Calculated properties

1. CsK2Na2H5 (C2/m): SOGGA (remark: doubtful: it includes the strain energy of another functional's geometry) energy of mixing from CsK4H5 and CsNa4H5 in the C2/m structure 23.73 meV/atom